Computed values

An O atom (bonded to 3 Ga; 3.42 Å from the defect) at an O vacancy (charge +2; the missing O was bonded to 1 In and 2 Ga; nearest metals Ga at 2.0 Å, In at 2.1 Å, In at 2.8 Å, Ga at 3.0 Å and Ga at 3.1 Å) in amorphous InGaZnO₄ quenched at 270 K/ps was studied in LAK on r2SCAN geometries (remark: such values missed their lab check; a learned potential made the glass), where its ¹⁷O quadrupole coupling C_Q (eQV_zz/h) equals 6.14 MHz.

An O atom (bonded to 1 Ga and 2 Zn; 3.66 Å from the defect) at an O vacancy (charge +2; the missing O was bonded to 1 Ga and 3 Zn; nearest metals Ga at 2.1 Å, Zn at 2.2 Å, Zn at 2.3 Å, Zn at 2.4 Å and Zn at 3.7 Å) in amorphous oxide of Ga and Zn in the atomic ratio 1:1 was studied in DFT (r2SCAN) (remark: such values missed their lab check; a learned potential made the glass), where its ¹⁷O quadrupole coupling C_Q (eQV_zz/h) equals 5.71 MHz and its asymmetry η_Q of the quadrupole coupling tensor equals 0.51.

Within DFT (r2SCAN), an O atom (bonded to 1 Ga and 2 Zn at 1.86 to 2.06 Å) in amorphous Ga-Zn oxide (Ga:Zn = 2:1) (defect-free, quenched sample 7) (remark: such values missed their lab check; a learned potential made the glass) is found to have a ¹⁷O quadrupole coupling C_Q (eQV_zz/h) of 3.75 MHz and an asymmetry η_Q of the quadrupole coupling tensor of 0.52.

An O atom (bonded to 1 In and 2 Ga; 1.83 Å from the defect) at an O vacancy holding two H (charge +2; as one H on metal and a hydroxyl; the missing O was bonded to 3 Ga; nearest metals Ga at 2.0 Å, Ga at 2.1 Å, Ga at 2.3 Å, Ga at 2.8 Å and Ga at 3.1 Å) in amorphous oxide of In and Ga in the atomic ratio 1:2 was studied in HSE06 on r2SCAN geometries (remark: such values missed their lab check; a learned potential made the glass), where its ¹⁷O quadrupole coupling C_Q (eQV_zz/h) equals -4.33 MHz.

An O atom (bonded to 1 Ga and 2 Zn; to 1 In, 1 Ga and 2 Zn without the defect; 2.71 Å from the defect) at interstitial H (charge -1; as H on metal; nearest metals In at 1.8 Å, Zn at 2.1 Å, Ga at 2.7 Å, Zn at 3.1 Å and Ga at 3.5 Å) in a-InGaZnO (In:Ga:Zn = 3:2:1) was studied in HSE06 on r2SCAN geometries (remark: such values missed their lab check; a learned potential made the glass; usually not the lowest form at this charge), where its ¹⁷O quadrupole coupling C_Q (eQV_zz/h) equals 4.89 MHz.

Within DFT (r2SCAN), an O atom (bonded to 3 In and 1 Zn; 3.74 Å from the defect) at an O vacancy (charge +2; the missing O was bonded to 3 In; nearest metals In at 2.4 Å, In at 2.5 Å, In at 3.0 Å, Zn at 3.1 Å and In at 3.2 Å) in a-InGaZnO (In:Ga:Zn = 3:1:1) (remark: such values missed their lab check; a learned potential made the glass) is found to have a ¹⁷O quadrupole coupling C_Q (eQV_zz/h) of 2.35 MHz and an asymmetry η_Q of the quadrupole coupling tensor of 0.72.

Within LAK on r2SCAN geometries, an O atom (neighbours Zn at 1.89 Å (which has 3 O), Zn at 2.07 Å (4 O), In at 2.17 Å (6 O), In at 2.26 Å (5 O); 2.56 Å from the defect) at an O vacancy (charge +2; the missing O was bonded to 1 In and 3 Zn; nearest metals Zn at 2.2 Å, Zn at 2.2 Å, In at 2.6 Å, Zn at 2.6 Å and Zn at 3.5 Å) in amorphous oxide of In and Zn in the atomic ratio 1:3 (remark: such values missed their lab check; a learned potential made the glass) is found to have a ¹⁷O quadrupole coupling C_Q (eQV_zz/h) of -3.07 MHz and an asymmetry η_Q of the quadrupole coupling tensor of 0.53.

Within LAK on r2SCAN geometries, an O atom (bonded to 4 Zn; to 1 Ga and 3 Zn without the defect; 2.68 Å from the defect) at an O vacancy (charge +2; the missing O was bonded to 1 Ga and 2 Zn; nearest metals Zn at 1.7 Å, Ga at 2.6 Å, Zn at 3.1 Å, Zn at 3.2 Å and Ga at 3.3 Å) in amorphous oxide of Ga and Zn in the atomic ratio 1:2 (remark: such values missed their lab check; a learned potential made the glass) is found to have a ¹⁷O quadrupole coupling C_Q (eQV_zz/h) of 4.56 MHz.

An O atom (bonded to 1 In and 3 Zn; to 4 Zn without the defect; 3.04 Å from the defect) at an O vacancy holding two H (charge 0; as two H on metals; the missing O was bonded to 1 Ga and 3 Zn; nearest metals Zn at 1.9 Å, Zn at 2.0 Å, Zn at 2.5 Å, Ga at 3.2 Å and Zn at 3.3 Å) in a-InGaZnO (In:Ga:Zn = 2:1:3) was studied in HSE06 on r2SCAN geometries (remark: such values missed their lab check; a learned potential made the glass), where its ¹⁷O quadrupole coupling C_Q (eQV_zz/h) equals -2.63 MHz.

An O atom (bonded to 2 In and 2 Ga; 2.51 Å from the defect) at interstitial H (charge +1; as a hydroxyl; nearest metals Ga at 2.4 Å, Ga at 2.4 Å, Ga at 2.4 Å, In at 2.8 Å and In at 2.9 Å) in amorphous oxide of In and Ga in the atomic ratio 2:1 was studied in DFT (r2SCAN) (remark: such values missed their lab check; a learned potential made the glass), where its ¹⁷O quadrupole coupling C_Q (eQV_zz/h) equals -1.94 MHz and its asymmetry η_Q of the quadrupole coupling tensor equals 0.51.

An O atom (bonded to 3 Ga; 3.41 Å from the defect) at interstitial H (charge +1; as a hydroxyl; nearest metals Ga at 2.2 Å, Ga at 2.5 Å, In at 2.6 Å, Ga at 2.8 Å and Ga at 3.0 Å) in amorphous oxide of In and Ga in the atomic ratio 1:5 was studied in HSE06 on r2SCAN geometries (remark: such values missed their lab check; a learned potential made the glass), where its ¹⁷O quadrupole coupling C_Q (eQV_zz/h) equals 4.92 MHz.

An O atom (bonded to 1 Ga and 2 Zn; 2.68 Å from the defect) at an O vacancy (charge 0; the missing O was bonded to 4 Zn; nearest metals Zn at 1.5 Å, Zn at 1.7 Å, Zn at 2.4 Å, Zn at 2.9 Å and Zn at 3.0 Å) in amorphous Ga-Zn oxide (Ga:Zn = 1:5) was studied in DFT (r2SCAN) (remark: such values missed their lab check; a learned potential made the glass; includes a lasting rearrangement of the glass), where its ¹⁷O quadrupole coupling C_Q (eQV_zz/h) equals 5.05 MHz and its asymmetry η_Q of the quadrupole coupling tensor equals 0.31.

An O atom (bonded to 2 In and 2 Zn; 3.70 Å from the defect) at interstitial H (charge -1; as H on metal; nearest metals Zn at 1.6 Å, Zn at 2.2 Å, Zn at 2.7 Å, In at 2.8 Å and Zn at 3.0 Å) in amorphous oxide of In and Zn in the atomic ratio 2:1 was studied in HSE06 on r2SCAN geometries (remark: such values missed their lab check; a learned potential made the glass; usually not the lowest form at this charge; includes a lasting rearrangement of the glass), where its ¹⁷O quadrupole coupling C_Q (eQV_zz/h) equals -2.60 MHz.

An O atom (bonded to 2 Ga and 1 Zn; 3.32 Å from the defect) at an O vacancy (charge +2; the missing O was bonded to 3 Ga and 1 Zn; nearest metals Ga at 1.9 Å, Ga at 2.3 Å, Zn at 2.5 Å, Ga at 2.8 Å and Ga at 3.0 Å) in amorphous oxide of Ga and Zn in the atomic ratio 5:1 was studied in DFT (r2SCAN) (remark: such values missed their lab check; a learned potential made the glass; includes a lasting rearrangement of the glass), where its ¹⁷O quadrupole coupling C_Q (eQV_zz/h) equals 5.37 MHz and its asymmetry η_Q of the quadrupole coupling tensor equals 0.56.

An O atom (bonded to 3 In at 2.01 to 2.11 Å) in amorphous oxide of In and Ga in the atomic ratio 3:1 (non-defective cell, melt-quench realization 7) was studied in HSE06 on r2SCAN geometries (remark: such values missed their lab check; a learned potential made the glass), where its ¹⁷O quadrupole coupling C_Q (eQV_zz/h) equals 5.96 MHz.

An O atom (bonded to 3 In; 3.73 Å from the defect) at interstitial H (charge -1; as a hydroxyl; nearest metals Zn at 2.2 Å, In at 2.3 Å, In at 2.6 Å, In at 2.8 Å and In at 3.4 Å) in amorphous oxide of In and Zn in the atomic ratio 5:1 was studied in HSE06 on r2SCAN geometries (remark: such values missed their lab check; a learned potential made the glass; it may ionize in a larger cell; metals trap two of the electrons, and in HSE06 such forms are almost never as stable as charge +1), where its ¹⁷O quadrupole coupling C_Q (eQV_zz/h) equals 4.85 MHz.

An O atom (bonded to 5 Zn; to 4 Zn without the defect; 2.93 Å from the defect) at an O vacancy holding one H (charge +1; as H on metal; the missing O was bonded to 5 Zn; nearest metals Zn at 1.9 Å, Zn at 2.0 Å, Zn at 2.1 Å, Zn at 2.4 Å and Zn at 2.5 Å) in amorphous oxide of In and Zn in the atomic ratio 1:2 was studied in LAK on r2SCAN geometries (remark: such values missed their lab check; a learned potential made the glass), where its ¹⁷O quadrupole coupling C_Q (eQV_zz/h) equals 2.61 MHz.

Within HSE06 on r2SCAN geometries, an O atom (bonded to 1 In, 1 Ga and 2 Zn; 3.18 Å from the defect) at two interstitial H from a split H2 (charge 0; as one H on metal and a hydroxyl; the metals nearest to either H are In at 1.9 Å, Zn at 2.4 Å, Zn at 2.4 Å, Zn at 2.5 Å and Zn at 2.5 Å) in a-InGaZnO (In:Ga:Zn = 2:1:2) (remark: such values missed their lab check; a learned potential made the glass) is found to have a ¹⁷O quadrupole coupling C_Q (eQV_zz/h) of 2.55 MHz.

Within LAK on r2SCAN geometries, an O atom (bonded to 3 Ga; 3.68 Å from the defect) at an O vacancy holding two H (charge 0; as two H on metals; the missing O was bonded to 1 In, 1 Ga and 2 Zn; nearest metals Zn at 1.9 Å, Zn at 2.0 Å, In at 2.2 Å, Ga at 2.3 Å and Ga at 3.6 Å) in amorphous In-Ga-Zn oxide (In:Ga:Zn = 1:4:1) (remark: such values missed their lab check; a learned potential made the glass; includes a lasting rearrangement of the glass) is found to have a ¹⁷O quadrupole coupling C_Q (eQV_zz/h) of 3.22 MHz.

Within LAK on r2SCAN geometries, an O atom (bonded to 2 Ga and 1 Zn; 3.03 Å from the defect) at an O vacancy with one H 6.0 Å away (charge -1; as H on metal; the missing O was bonded to 1 In and 2 Ga; the metals nearest to the vacant site are In at 2.0 Å, Zn at 2.3 Å, Ga at 2.5 Å, Ga at 3.0 Å and In at 3.1 Å) in a-InGaZnO (In:Ga:Zn = 2:3:1) (remark: such values missed their lab check; a learned potential made the glass; it may ionize in a larger cell; metals trap two of the electrons, and in HSE06 such forms are almost never as stable as charge +1) is found to have a ¹⁷O quadrupole coupling C_Q (eQV_zz/h) of 4.55 MHz.

Within HSE06 on r2SCAN geometries, an O atom (bonded to 3 In and 1 Ga; to 2 In and 1 Ga without the defect; 3.29 Å from the defect) at interstitial H (charge +1; as a hydroxyl; nearest metals Ga at 2.3 Å, Ga at 2.5 Å, In at 2.7 Å, In at 2.8 Å and Ga at 3.3 Å) in amorphous oxide of In and Ga in the atomic ratio 1:1 (remark: such values missed their lab check; a learned potential made the glass; includes a lasting rearrangement of the glass) is found to have a ¹⁷O quadrupole coupling C_Q (eQV_zz/h) of 2.26 MHz.

An O atom (bonded to 1 In, 1 Ga and 2 Zn at 1.90 to 2.15 Å) in amorphous In-Ga-Zn oxide (In:Ga:Zn = 1:3:2) (defect-free, quenched sample 6) was studied in HSE06 on r2SCAN geometries (remark: such values missed their lab check; a learned potential made the glass), where its ¹⁷O quadrupole coupling C_Q (eQV_zz/h) equals 3.41 MHz.

Within DFT (r2SCAN), an O atom (bonded to 3 In at 2.08 to 2.15 Å) in In₂O₃ with an amorphous structure (non-defective cell, melt-quench realization 6) (remark: such values missed their lab check; a learned potential made the glass) is found to have a ¹⁷O quadrupole coupling C_Q (eQV_zz/h) of 3.85 MHz and an asymmetry η_Q of the quadrupole coupling tensor of 0.57.

An O atom (bonded to 2 In and 2 Zn; 2.95 Å from the defect) at interstitial H (charge -1; as a hydroxyl; nearest metals Zn at 2.5 Å, Zn at 2.5 Å, Zn at 2.6 Å, Zn at 2.7 Å and In at 2.9 Å) in amorphous oxide of In and Zn in the atomic ratio 1:5 was studied in LAK on r2SCAN geometries (remark: such values missed their lab check; a learned potential made the glass; it may ionize in a larger cell; metals trap two of the electrons, and in HSE06 such forms are almost never as stable as charge +1; includes a lasting rearrangement of the glass), where its ¹⁷O quadrupole coupling C_Q (eQV_zz/h) equals -2.57 MHz.